DFT results

Crystal  Symmetry  System  Functional  Remark  Highest power factor normalised by the relaxation time at 300 K [×10¹⁰ W/(m K² s)]  Highest power factor normalised by the relaxation time at 600 K [×10¹⁰ W/(m K² s)]  Highest power factor normalised by the relaxation time at 900 K [×10¹⁰ W/(m K² s)]
BaSrTi2O6 (BST 50/50)  P4/mmm  electrons  HSE06+SOC  -  23  64  100
RbVO2(SeO4)·3H2O  P2_1  electrons  HSE06+SOC  -  17  25  27
Li4Ca3Si2N6  C2/m  holes  r2SCAN+SOC  -  14  28  39
LaInWO6  P-31c  holes  r2SCAN+SOC  The holes are so heavy that they may hop rather than move in bands, which the calculation assumes  13  16  17